Calculated properties

the reaction Ir(EtCp)(chd)* → Ir(chd)* + (EtCp)* on Ir(211) precovered with 7.7 O per nm² (1.82 nm² cell, chd: 1,3-cyclohexadiene) was studied in harmonic transition-state theory on RPBE//rev-vdW-DF2 (remark: the barrier may be too high, as the path starts above the reactants' lowest state; may be too fast, as any rise to the separated fragments isn't counted), where its base-10 logarithm of the reaction probability per incident gas molecule at 300 °C, if not blocked by the layer equals -29.0. Within rev-vdW-DF2, the reaction SiI* + H* → HI* + Si* on Co/Si-terminated CoSi2(110) (remark: this method missed its lab check; only an estimate, as no saddle converged) is found to have a ΔE‡ from the separately adsorbed reactants of 1.64 eV. Within detailed balance with unit sticking on rev-vdW-DF2, HiPr-amd adsorbed on Al-terminated NiAl(100) (HiPr-amd: N,N'-diisopropylacetamidine) (remark: this method missed its lab check on binding energies) is found to have a log10 of the thermal desorption rate constant k_des in s⁻¹ at 200 °C of -8.0, a log10 of the thermal desorption rate constant k_des in s⁻¹ at 300 °C of -2.9 and a log10 of the thermal desorption rate constant k_des in s⁻¹ at 400 °C of 0.6. Ti segregated to a substitutional site at the Σ5 (210)[001] STGB in fcc Cu (1 Ti per 0.14 nm² of GB, tension ⊥ GB, 0 K, fixed lateral cell, 30-site bicrystal, min. lateral size 3.6 Å, GB–GB distance 12 Å) was studied in r²SCAN (remark: not checked against measurements; too small to tell from the scatter between runs), where its ideal tensile strength change Δσ_max/σ_max(clean GB) equals -2.7 %. a Si vacancy near the interface of SiO2 on 4H-SiC(1-100) (0.2 Å into the 4H-SiC from interface 2, at a site bonded to 3 C + 1 O) was studied in r²SCAN (remark: one site in one model; shallow levels aren't counted; the defect moves or rebonds away from this site; a broken-symmetry spin state), where its q(EF = E_VBM), 4H-SiC equals 2 e and its stable charge q for a Fermi energy at the 4H-SiC conduction-band edge equals -2 e. A Cu–S defect pair (Cu_i–S_O) in alpha-quartz silicon(IV) oxide (charge 0, spin 1/2, about C1 symmetry, nucleus: O with 2 Si at 1.62 to 1.63 Å, 4.48 Å from the atom with the most spin) was studied in DD-PBE0 on HSE06 geometries (remark: this charge is never the stable one), where its a_iso(¹⁷O) equals -5.54 MHz, its axial component of the ¹⁷O hyperfine tensor, (A∥ − A_iso)/2 equals -2.08 MHz, its eQV_zz/h at the ¹⁷O nucleus equals -5.08 MHz and its spin density integrated over the atom's Voronoi cell equals 0.014 electrons. A surface O atom (bonded to 3 Y, and to Si of the adsorbate; 0.2 Å below the adsorbate-free surface's top heavy atom) beside reacted SiMe3Cl (split into C3H9Si (on O) and Cl (on Y)) on fluorinated bixbyite Y2O3(111), with 3.1 bridging F per nm² (coverage 0.52 per nm²) was studied in r²SCAN ΔSCF on r²SCAN+rVV10 geometries (remark: its lab check passed, but had no case like this; other products may be lower), where its EB(O 1s) (adsorbate-free surface E_vac = 0, calibrated to one experimental line) equals 535.92 eV, its O 1s core-level shift with respect to the substrate line equals 1.94 eV, its initial-state component of the O 1s binding energy shift with respect to the substrate line equals 1.32 eV and its final-state contribution to the O 1s core-level shift relative to the substrate peak equals 0.62 eV. Within r²SCAN with a full core hole, an O atom (neighbours In at 2.19 Å (which has 6 O), In at 2.20 Å (5 O), In at 2.25 Å (6 O), In at 2.30 Å (6 O); 2.02 Å from the defect) at an O vacancy (charge +2; the missing O was bonded to 2 In and 2 Ga; nearest metals Ga at 2.3 Å, Ga at 2.3 Å, In at 2.4 Å, In at 2.4 Å and In at 3.6 Å) in amorphous In-Ga oxide (In:Ga = 2:1) (1 eV broadening, energy scale calibrated to ZnO's measured peak) (remark: not checked against measurements; a learned potential made the glass) is found to have an O K-edge absorption intensity at the top of peak 1 of 2 (as a cross section) of 1.41 Mb and a X-ray absorption cross-section σ at the 2nd of 2 O K-edge peaks of 0.71 Mb. A Ga atom (bonded to 4 O at 1.83 to 1.88 Å) (the 2nd highest in coupling of 3 such) in amorphous ternary oxide containing gallium and zinc in a mole ratio of 1 to 1 (sample 6, generated by quenching, no defect introduced) was studied in LAK on r²SCAN geometries (remark: such values missed their lab check; a learned potential made the glass), where its NQCC C_Q for Ga-71 equals -11.0 MHz. Within PBEsol on rescaled r²SCAN geometries, a free-standing [100] nanowire (d = 1.17 nm) of platinum monosilicide in Pnma, #62 (modeled as a periodic Pt20Si20 cell of 40 atoms) (remark: partly reconstructed from the ideal cut) is found to have a N(EF) of 0.388 states/(eV atom). Pt migration by the vacancy mechanism in MoC in P-6m2 (on C's site, paired with a vacancy of C, rich limits set by the pure elements or spontaneous vacancies, ignoring other compounds) was studied in RPBE on r²SCAN geometries (remark: the same calculation in r2SCAN missed its lab check; an upper bound; diffusion in real samples may be far faster), where its Ea for diffusion, equilibrium cv, Mo-rich equals 3.50 eV and its Ea for diffusion, equilibrium cv, C-rich equals 3.87 eV. The ligand transfer F* + Htfac → tfac* + HF (tfac = trifluoroacetylacetonate), which hands tfac to a top Li atom (originally bonded to 5 F) on LiF(100) (in-plane supercell area: 1.18 nm2) was studied in ωB97M-V//r²SCAN+rVV10 (remark: r2SCAN+rVV10 missed its lab check on barriers; a higher saddle may lie on the way; a lower path may exist; the barrier may be largely the molecule's release from another site; the saddle may be that of another motion), where its intrinsic activation energy (relative to the adsorbed reactant) equals 1.96 eV, its transition-state energy relative to the separated reactants equals 1.24 eV and its reverse barrier from the adsorbed products equals 0.09 eV. Within rev-vdW-DF2, NO adsorbed on Ru(0001) precovered with 1.3 dmpd per nm² (1.59 nm² cell, dmpd: 2,4-dimethylpentadienyl) (remark: this method missed its lab check on clean surfaces; the clean surface's cell may differ in width) is found to have an E_ads − E_ads(clean surface), positive if weaker of -0.17 eV. Within HSE06 ΔSCF on r²SCAN+rVV10 geometries, a C atom (bonded to 2 H, O and C) of intact adsorbed EtOH on hydroxylated α-Al2O3(1-102) substrate with 4.1 × 10¹⁴ terminal and 4.1 × 10¹⁴ bridging OH groups per cm² (areal coverage of 0.82 per square nanometer) (remark: not checked against measurements) is found to have a ΔEB(C 1s) relative to gas-phase ethanol (C bonded to 2 H, O and C) of -0.52 eV. Within r²SCAN, an O atom (neighbours Ga at 1.88 Å (which has 5 O), In at 2.16 Å (5 O), In at 2.20 Å (5 O), Ga at 2.20 Å (5 O); 1.39 Å from the defect) at an O vacancy (charge 0; the missing O was bonded to 2 In and 2 Ga; nearest metals In at 1.8 Å, Ga at 2.1 Å, Ga at 2.1 Å, In at 2.6 Å and Ga at 3.3 Å) in amorphous ternary oxide containing indium and gallium in a mole ratio of 1 to 2 (remark: not checked against measurements; a learned potential made the glass; with the core hole its sign may differ) is found to have a ΔEB(O 1s, initial state) with respect to the pristine-film O average of 0.69 eV and a ΔEB(O 1s, initial state) with respect to the same site in the defect-free cell of 1.26 eV. an isolated S atom on pristine W2N(001) (tetragonal, prototype β-Mo2N) was studied in transition-state theory on RPBE with rev-vdW-DF2's prefactor (remark: the same calculation in r2SCAN+rVV10 missed its lab check on barriers; the surface is metastable, as it has a lower form), where its per-path rate constant for hopping in the lowest-barrier direction at 25 °C equals 1.5e-07 s⁻¹, its per-path rate constant for hopping in the lowest-barrier direction at 100 °C equals 0.0012 s⁻¹, its per-path rate constant for hopping in the lowest-barrier direction at 250 °C equals 31 s⁻¹ and its per-path rate constant for hopping in the lowest-barrier direction at 400 °C equals 8900 s⁻¹. a 4-layer stack of MoS2 in AbA BaB AbA BaB stacking (sites lettered from the bottom, anions in capitals) was studied in rev-vdW-DF2 (remark: not checked against measurements; this method probably binds layers somewhat too strongly), where its Eb per interface equals 22.77 meV Å⁻². The band of the rock of CH3 bonded to three Mo (the lower in wavenumber of 2 such; one mode per cell) at the reacting site after the step OMe* → O* + CH3* (earlier: OMe is adsorbed alone) on bare (110)-oriented Mo (slab model with a cell area of 1.1 nm²) was studied in r²SCAN+rVV10 (remark: such values missed their lab check in r2SCAN+rVV10; the product may have lower forms), where its wave number (harmonic) equals 513 cm^-1. Within LAK on r²SCAN geometries, ZnSe (F-43m) with 6.25% of the Se atoms replaced by P (1.4×10²¹ cm⁻³) (regularly spaced neutral dopants, constrained to the pristine r2SCAN cell, no SO coupling) (remark: the same calculation in HSE06 missed its lab check) is found to have a Burstein–Moss shift of the undoped host at the same hole concentration in the rigid-band approximation of 0.414 eV, a rigid-band optical mass of the undoped host at the same hole density of 0.741 m0 and a bare plasma energy for the same number of holes in the rigid bands of the undoped host of 1.60 eV. Within r²SCAN+rVV10//rev-vdW-DF2, the step in which adsorbed NH3 and adsorbed I react to give adsorbed NH2 and adsorbed HI on W(110) (remark: not checked against measurements) is found to have a reaction energy with each species adsorbed separately of 1.65 eV. An O atom (bonded to 2 In and 2 Zn; 3.75 Å from the defect) at an O vacancy holding two H (charge +2; as one H on metal and a hydroxyl; the missing O was bonded to 4 In; nearest metals In at 1.9 Å, In at 2.0 Å, In at 2.4 Å, In at 2.6 Å and In at 3.3 Å) in amorphous ternary oxide containing indium and zinc in a mole ratio of 2 to 1 was studied in LAK on r²SCAN geometries (remark: such values missed their lab check; a learned potential made the glass; includes a lasting rearrangement of the glass; the sign means little, as η is near 1), where its ¹⁷O quadrupole coupling C_Q (eQV_zz/h) equals -3.97 MHz. a near-interface V_N in a pseudomorphic Al0.25Ga0.75N/GaN(0001) heterostructure (4.2 Å into the GaN from interface 1, the Ga face, (0001), of GaN against Al0.25Ga0.75N, total charge +1, reaction: the N vacancy + H2 → 2 H on its cations) was studied in HSE06 + transition-state theory with a kT/h prefactor (remark: one path at one site in one model; not checked against measurements), where its decadic logarithm of the ZPVE-corrected rate constant of the reverse reaction in s⁻¹ at 125 °C equals -11.0 and its decadic logarithm of the ZPVE-corrected rate constant of the reverse reaction in s⁻¹ at 400 °C equals -1.0. Within ωB97M-V/C-PCM//B3LYP-D4, the reaction in water of the H2PO4⁻ anion with the silicon nitride model compound Si(NHSiH3)(NH2)2-NH2 to break the Si–N bond (3 additional explicit H₂O, etchant at 1 mol L⁻¹, associative reaction path) (remark: this method missed its lab check; the change with temperature is unreliable; ωB97M-V's Si-N barriers are far below those from measured etch rates) is found to have a per-bond log10 TST rate (rate in s⁻¹) for 1 M etchant at T = 80 °C of 5.3 and a per-bond log10 TST rate (rate in s⁻¹) for 1 M etchant at T = 160 °C of 4.8. A Ti atom occupying a Hf lattice site (Ti_Hf) in ordered Hf0.5Zr0.5O2 in Pc, #7 (spin magnetic moments of 2 and 1 μB in charge states +2 and +1, respectively) was studied in r²SCAN (remark: the same atoms are lower as another defect; one charge would lose its carrier to a band; such values missed their lab check), where its energy of the effective phonon mode at charge +2, 1D configuration coordinate for the +2/+1 transition equals 27 meV, its ΔE_rel at q = +1, initial geometry q = +2 equals 0.98 eV, its electron–phonon coupling strength (Huang–Rhys factor) in charge state +1, from the geometry of charge state +2 equals 24, its energy of the effective phonon mode at charge +1, 1D configuration coordinate for the +2/+1 transition equals 34 meV and its emission FWHM at 0 K for electron capture in charge state +2 equals 0.49 eV.